formula, case, method, remark, result
an extra Al atom in amorphous Al3O3N, "charge +3, Fermi level at mid-gap, mean over cells' lowest sites", PBEsol on r²SCAN geometries, not checked against measurements; a learned potential made the glass; the glass settled further in some cells, solution energy referenced to bulk Al -0.82 eV; formation energy with μ_Al set to the energy of an isolated Al atom -4.63 eV
clean GaN(10-10), "band of the antisymmetric Ga-N stretch of NH bonded to three Ga (mixed with the skeletal bend at NH bonded to three Ga; 2 modes per cell) at the reacting site after the step H2O(g) → OH* + H* (at two bonded surface atoms (bare Ga and bare N)), 1.3 nm² cell", r²SCAN+rVV10, the product may have lower forms, mean bond length ⟨r⟩ of the stretching bonds 1.945 Å; bond-projected interatomic force constant in Cartesian coordinates 8.9 eV/Å²
baddeleyite-type HfO2, "substitutional tungsten on the hafnium site (W_Hf), spin magnetic moments of 2 and 1 μB in charge states -2 and -3, respectively, metastable in charge state -2", DFT-r2SCAN, one charge is never the lowest (negative U); the same atoms are lower as another defect; the host also self-traps holes; such energies were too low in their lab check, vertical emission energy for radiative hole capture at charge state -3 3.19 eV
Al(N(CH3)3)* → Al* + N(CH3)3* on Al/Rh-terminated RhAl(110), -, optB88-vdW//rev-vdW-DF2, the same calculation in rev-vdW-DF2 missed its lab check, activation energy from the adsorbed reactant 1.01 eV
β-SiC, "substitutional iron on the silicon site (Fe_Si), minimum-energy configuration at every charge state", DFT-HSE06, not checked against measurements, "diagonal component of the isotropic elastic dipole tensor, P11 = P22 = P33 (charge state -1, EF at VBM, positive for lattice expansion) 6.8 eV"
gaseous CCl3I, name: trichloroiodomethane, CCSD(T)//ωB97X-D3(BJ), -, ionisation energy (vertical) 9.88 eV
N_2O≡Si dangling bond near the Si(001)/Si2N2O interface, "3.4 Å into the amorphous Si2N2O from interface 2, total charge 0, reaction: Si-F + H2O → Si-OH + HF", DFT-r2SCAN, one path at one site in one model; not checked against measurements, relative energy of the initial configuration (zero: neutral passivated defect alone + gaseous H2O) 0.30 eV; transition state (TS) energy with the non-interacting neutral passivated defect and H2O gas molecule as the reference 1.79 eV
the gas-phase dissociation GaMe2(NEtMe) → GaMe(NEtMe) + CH3, -, PBE0-D3(BJ)//ωB97X-D3(BJ), not checked against measurements, bond dissociation energy at 0 K 3.17 eV